First-principles data

formula, case, theory, remark, molecular adsorption energy (negative if bound) [eV]
amorphous Si3N4 with 4.3 NH2 and 4.3 NH per nm², "RuO4 adsorbed on a full inhibitor layer of CF3COOH (bound by CF3COOH + NH2* → C2O2F3* + NH3; 3.4 per nm²), less one molecule per cell,, 1.16 nm² cell", HSE06-D3(BJ)//r2SCAN+rVV10, not checked against measurements; one patch of a glass that a learned potential made; the slab has a lower form, -0.60
non-crystalline SiO2 with 4.1 surface OH groups per square nanometer, "tetrakis(dimethylamido)hafnium adsorbed on a full inhibitor layer of 1,3-diisopropylimidazol-2-ylidene (bound by IiPr + H* → C9H17N2*; 0.7 per nm²), A = 1.45 nm² per cell", HSE06-D3(BJ)//r2SCAN+rVV10, not checked against measurements; includes a rearrangement of the surface; one patch of a glass that a learned potential made; the slab has a lower form, -1.40
clean ruthenium (0001) surface, "methoxo(methyl)bis(methylcyclopentadienyl)hafnium adsorbed on a full inhibitor layer of trimethoxy(propyl)silane (bound by Si(nPr)(OMe)3 → SiC6H15O3* + ½ H2; 1.9 per nm²), A = 1.57 nm² per cell", optB88-vdW//r2SCAN+rVV10, not checked against measurements, -1.00
clean tungsten (110) surface, "MoCl5 adsorbed on a full inhibitor layer of hexanethiol (bound by HexSH → C6H13S* + ½ H2; 6.1 per nm²), A = 1.48 nm² per cell", optB88-vdW//r2SCAN+rVV10, "not checked against measurements; the adsorbed precursor is ionized, so this holds only at about one per cell", -1.28
non-crystalline HfO2 with 6.7 surface OH groups per square nanometer, "tetrakis(ethylmethylamido)hafnium adsorbed on a full inhibitor layer of aniline (bound by aniline + OH* → C6H6N* + H2O; 4.2 per nm²), A = 1.19 nm² per cell", HSE06-D3(BJ)//r2SCAN+rVV10, not checked against measurements; crowded by its periodic images; one patch of a glass that a learned potential made, -0.89
clean TiN(100), "methanesulfonic acid adsorbed, A = 1.16 nm² per cell", rev-vdW-DF2//r2SCAN+rVV10, not checked against measurements, -0.80